cubic CdCNi3 (space group Pm-3m), at the lattice parameters of MgCNi3 | AM05 | magnetic moment per atom: 0.0 μB/atom
cubic CoGe (space group Pm-3m) | PBEsol | magnetic moment per atom: 0.4 μB/atom
L21 HfNi2Al, at the lattice parameters of HfNi2Ga | r2SCAN+rVV10 | magnetic moment per atom: 0.0 μB/atom
tetragonal VCd3 (space group I4/mmm), at the lattice parameters of VAl3 | PBEsol | magnetic moment per atom: 0.6 μB/atom
hexagonal NiTe (space group P63/mmc), at the lattice parameters of PdTe | PBE | magnetic moment per atom: 0.0 μB/atom
tetragonal MoIrCo2 (space group P4/mmm) | PBEsol | magnetic moment per atom: 0.2 μB/atom
TaWTi2 (space group F-43m), on the lattice of TaWMo2 | r2SCAN | magnetic moment per atom: 0.5 μB/atom
Ti3Ni2 (space group P-3m1), on the lattice of Al3Ni2 | r2SCAN | magnetic moment per atom: 0.5 μB/atom
TiF2 (space group Fm-3m) | HSE06 | magnetic moment per atom: 0.7 μB/atom
rhombohedral HfVN2 (space group R3m) | HSE06 | magnetic moment per atom: 0.4 μB/atom
hexagonal Ti2Li (space group P63/mmc) | LDA | magnetic moment per atom: 0.0 μB/atom
L21 HfNi2Ga, at the lattice parameters of TaNi2Ga | r2SCAN | magnetic moment per atom: 0.0 μB/atom
hexagonal FeSb (space group P63/mmc) | PBE (remark: not the ground state) | magnetic moment per atom: 0.7 μB/atom
Ag3Rh (space group P-6m2) | r2SCAN (remark: doubtful) | magnetic moment per atom: 0.1 μB/atom
CsCl-type TiFe, at the lattice parameters of TiRu | PBEsol | magnetic moment per atom: 0.0 μB/atom
cubic MoCu2Al (space group F-43m) | AM05 | magnetic moment per atom: 0.0 μB/atom
hexagonal NiAs (space group P63/mmc), at the lattice parameters of NiSb | PBE | magnetic moment per atom: 0.0 μB/atom
tetragonal VNi3 (space group I4/mmm), at the lattice parameters of NbNi3 | PBEsol | magnetic moment per atom: 0.0 μB/atom
cubic ordered MoGe0.5Si0.5 (space group Fm-3m), at the lattice parameters of Ru2GeSi | PBE | magnetic moment per atom: 0.0 μB/atom
cubic LuNi2Sn (space group Fm-3m), at the lattice parameters of LiNi2Sn | PBEsol | magnetic moment per atom: 0.0 μB/atom